HSE06 on r2SCAN geometries predicts that a Zn atom (neighbours O at 2.03, 2.04, 2.07 and 2.22 Å; H at 1.71 Å; nearest metal Zn at 3.08 Å; 1.71 Å from the defect) at interstitial H (charge -1; as H on metal; nearest metals Zn at 1.7 Å, In at 1.9 Å, Zn at 2.6 Å, Zn at 3.4 Å and Ga at 3.4 Å) in am-InGaZnO$_4$ (remark: such values missed their lab check; a learned potential made the glass; usually not the lowest form at this charge) has a quadrupole coupling C_Q of ⁶⁷Zn of 9.9 MHz and a field-gradient asymmetry η of 0.56.